Calculated properties

Within DFT-r2SCAN, molybdenum on the aluminum site (Mo_Al) in YAG (YAG) (substitutional site 16a, coordination number 6 with O ligands, mean bond length at the site 1.92 Å) (remark: this charge state isn't settled) is found to have a net atomic charge of Mo from Bader analysis, defect charge state -1 of 1.66 e.
an intermediate of the gas-phase ligand exchange Nb((CH3)3CN)(N(CH3)2)3 + BH3 → NbH((CH3)3CN)(N(CH3)2)2 + BH2N(CH3)2 (singlet, with both the old and the new bonds) was studied in ωB97X-D3(BJ), where its entropy relative to the separated reactants at 298 K and 1 bar equals -162.0 J/(mol K), its bond length d_Nb–B of the additional bond between the two reacting species equals 2.43 Å, its MBO of the extra Nb–B bond between the two reactants equals 0.28, its bond length d_Nb–H of the additional bond between the two reacting species equals 2.38 Å, its MBO of the extra Nb–H bond between the two reactants equals 0.13 and its Hirshfeld partial charge summed over the first reactant's atoms equals 0.26 e.
the aqueous conversion of [Zn(NH2OH)(OH)(H2O)4]⁺ (octahedral, singlet, ligand bound by 1 amine N, protonated at O on N) to [Zn(NH2OH)(OH)(H2O)3]⁺ (trigonal bipyramidal, singlet, ligand bound by 1 amine N, protonated at O on N) (balanced by liquid water; ligand, in any protonation state: hydroxylamine) was studied in LC-ωPBE-D3(BJ)/SMD//B3LYP-D4 with no outer waters (remark: not checked against measurements), where its standard-state Gibbs free energy change (25 °C) equals 1.0 kJ mol⁻¹.
the Σ31 (7-32)[11-2] symmetric tilt grain boundary in bcc Mo was studied in PBEsol + Landauer transport (remark: the same calculation in r2SCAN missed its lab check), where its resistance-area product equals 0.913 fΩ m², its average reflection probability R equals 53.4 % and its area-normalised Landauer conductance, G/A equals 0.5852 ×10¹⁵ S/m².
A Ga atom (bonded to 4 O at 1.83 to 1.94 Å) in amorphous InGaZnO4 (defect-free, quenched sample 5) was studied in DFT-r2SCAN (remark: such values missed their lab check; a learned potential made the glass), where its ⁷¹Ga quadrupolar coupling constant C_Q equals 19.2 MHz and its asymmetry parameter η of the electric field gradient tensor equals 0.50.
An O atom (neighbours In at 2.09 Å (which has 5 O), In at 2.13 Å (4 O), Zn at 2.17 Å (4 O), In at 2.39 Å (5 O); 1.39 Å from the defect) at an O vacancy (charge +2; the missing O was bonded to 4 In; nearest metals In at 2.1 Å, In at 2.4 Å, In at 2.6 Å, In at 2.6 Å and Zn at 3.4 Å) in amorphous In-Ga-Zn oxide (In:Ga:Zn = 10:1:1) (1 eV broadening, energy scale calibrated to ZnO's measured peak) was studied in r2SCAN with half a core hole (remark: not checked against measurements; a learned potential made the glass), where its O K-edge XANES peak height (absolute cross section, peak 1 of 2) equals 1.22 Mb and its O K-edge absorption cross section at the 2nd of 2 peaks equals 0.92 Mb.
Within DFT-HSE06, germanium on the silicon site (Ge_Si) in α-quartz silica (spin magnetic moments of 0 and 1 μB in charge states 0 and -1, respectively) (remark: the same atoms are lower as another defect; one vibration describes it poorly; from an extrapolated curve; such values missed their lab check) is found to have a Huang–Rhys factor in charge state -1, starting from the geometry of charge state 0 of 65.
The reaction SnH3* → SnH* + H2(g) (elimination from an adsorbed fragment; the group's H leaves with one of its own H atoms) at the two atoms of one dimer (Si-SnH3 and Si-H) on otherwise H-passivated Si(001)-2×1 surface (cell cross-section 2.36 nm² parallel to the surface) was studied in r2SCAN+rVV10 (remark: the surface rearranged as it relaxed), where its ZPE contribution to the activation energy equals -0.08 eV and its zero-point vibrational energy (ZPVE) correction to the reaction energy for forming the separated products equals -0.10 eV.
a bilayer of α-In2Se3-type Ga2Se3 (fourfold side up) on α-In2Se3-type Ga2Se3 (fourfold side down) in AbBcA BcAaB stacking (stacking sequence read from the bottom up, capital letters denote anions) was studied in r2SCAN+rVV10 (remark: not checked against measurements), where its van der Waals gap (distance between facing atomic planes) equals 3.190 Å and its interlayer breathing mode of rigid layers equals 22.2 cm^-1.
Within r2SCAN+rVV10, GeH4/Co(0001), clean surface (coverage 1.19 per nm², reacted: split into GeH (on Co) and 3 × H (on Co), 3 Ge-H bonds opened) (remark: this method missed its lab check) is found to have a reactive adsorption energy E_ads vs. gas-phase adsorbate (more negative = stronger binding) of -3.04 eV.
the aqueous cleavage of the Si-O bond of SiF3-OPO(OH)2 (a cluster model of phosphosilicate glass) by F⁻ (plus 3 explicit H2O, etchant conc. 1 M, proceeding associatively) was studied in PBE0-D3(BJ)/SMD//B3LYP-D4 (remark: this method missed its lab check; the change with temperature is unreliable), where its log10 of the per-bond transition state theory rate in s⁻¹ at 80 °C in 1 M etchant equals 8.0.
Within DFT-r2SCAN, a gallium antisite on the arsenic site (Ga_As) in CuAu-I ordered In0.5Ga0.5As (#115) (spin magnetic moments of 0 and 1 μB in charge states 0 and -1, respectively) (remark: one charge would lose its carrier to a band; such values missed their lab check) is found to have a lattice relaxation energy in charge state 0, starting from the relaxed structure of charge state -1 of 0.14 eV, a Huang–Rhys factor in charge state 0, starting from the geometry of charge state -1 of 15, an effective vibrational energy ħΩ of the charge 0 state along the 0/-1 configuration coordinate of 8 meV, a lattice relaxation energy in charge state -1, starting from the relaxed structure of charge state 0 of 0.19 eV, a Huang–Rhys factor in charge state -1, starting from the geometry of charge state 0 of 19 and an effective vibrational energy ħΩ of the charge -1 state along the 0/-1 configuration coordinate of 10 meV.